At the r2SCAN level, PdV$_{2}$O$_{6}$ (C2/m, monoclinic) shows a V$_{zz}$(V) of 4.24 ×10²¹ V/m², an electric field gradient asymmetry η at the vanadium nucleus of 0.02, a V quadrupolar coupling magnitude of 5.34 MHz and a frequency of the uppermost V NQR line of 1.14 MHz. According to r2SCAN, GdFe$_{2}$B$_{2}$ (I4/mmm, tetragonal) (remark: metallic, and in good metals electrons carry most of the heat) has a ratio of bulk modulus to shear modulus of 1.80, a P-wave velocity V$_{P}$ of 5.54 km/s, a transverse acoustic velocity of 3.13 km/s, a Debye sound velocity v$_{D}$ of 3.48 km/s, a Debye characteristic temperature of 449 K and a minimum phonon thermal conductivity of 1.2 W m-1 K-1. According to r2SCAN+U, Mn2ZrSnO6 (R3) has a mean Mn Bader volume of 10.5 Å^3, a mean Zr Bader volume of 10.1 Å^3, a mean Sn Bader volume of 9.9 Å^3 and a mean O Bader volume of 13.2 Å^3. According to r2SCAN shifted to the HSE06 gap, NaP4N7 (C2/c) has an index of refraction at 14° to the a-axis for a wavelength of 589 nm of 1.96, a RI at 589 nm (27° from the c axis) of 1.99 and a refractive index n along [010] at λ = 589 nm of 2.00. According to r2SCAN, Cs$_{2}$S$_{2}$O$_{3}$·H$_{2}$O (C2/m, monoclinic) has a number of 2p electrons per oxygen atom in filled states of 4.9 and an O 2p-band center vs. VBM (occupied states) of -3.50 eV. At the r2SCAN+rVV10 shifted to the HSE06 gap level, calcium selenogallate (CaGa$_{2}$Se$_{4}$) (Cccm, orthorhombic) shows a photon energy at which the direct absorption coefficient reaches 1 μm⁻¹ of 3.55 eV, a computed absorption onset energy minus bandgap of 0.87 eV, a photon energy at which the direct absorption coefficient reaches 10 μm⁻¹ of 3.81 eV, an α$_{direct}$ at λ = 589 nm of 0.00 per μm and a maximum theoretical PV efficiency for a 0.5-micrometer-thick absorber (direct absorption only) of 0.9 %. At the r2SCAN+rVV10 shifted to the HSE06 gap level, LiCdCl$_{3}$ (P2$_{1}$/m, monoclinic) shows a photon energy at which the direct absorption coefficient reaches 1 μm⁻¹ of 5.41 eV, a computed absorption onset energy minus bandgap of 0.20 eV, a photon energy at which the direct absorption coefficient reaches 10 μm⁻¹ of 6.03 eV, an α$_{direct}$ at λ = 589 nm of 0.00 per μm and a maximum theoretical PV efficiency for a 0.5-micrometer-thick absorber (direct absorption only) of 0.0 %. At the r2SCAN level, Sc$_{8}$GeP$_{3}$Se$_{4}$ (R$\bar{3}$m, rhombohedral) shows a rigidity modulus of 62.2 GPa, a Young's modulus (Y) of 152 GPa, a Poisson's ratio ν of 0.22, a mass density of 4.39 g/cm³, a bulk modulus of elasticity of 90.7 GPa and an elastic anisotropy (universal index) of 0.34. According to r2SCAN+rVV10, Ba$_{3}$Bi$_{5}$ (Fdd2, orthorhombic) has an ω$_{p}$ of 2.60 eV, a r.m.s. Fermi speed of 5.14 ×10⁵ m/s, a ρ·λ of 39.7 ×10⁻¹⁶ Ω m², a ħω_p,min of 1.52 eV, a maximum plasma frequency of 3.03 eV and a ρ × λ (best axis) of 30.3 ×10⁻¹⁶ Ω m². According to r2SCAN+rVV10, C$_{14}$H$_{14}$N$_{2}$S$_{3}$ (P$\bar{1}$, triclinic) has an elastic stiffness C45 of 0.3 GPa, an elastic stiffness C46 of -0.5 GPa and an elastic stiffness C56 of 0.1 GPa. At the r2SCAN level, ScNiIn$_{2}$ (Cmcm, orthorhombic) shows a color coordinate L* of 75, an a* coordinate in CIELAB color space of 2, a colour coordinate b* of 3 and a CIE 1976 a,b chroma of 4. According to r2SCAN, Ni$_{4}$CuZn (Cmmm, orthorhombic) has a V$_{zz}$(Cu) of -1.96 ×10²¹ V/m², an electric field gradient asymmetry η at the copper nucleus of 0.09, a Cu quadrupolar coupling magnitude of 10.4 MHz, a frequency of the uppermost Cu NQR line of 5.23 MHz, a V$_{zz}$(Zn) of -0.85 ×10²¹ V/m² and an electric field gradient asymmetry η at the zinc nucleus of 0.26.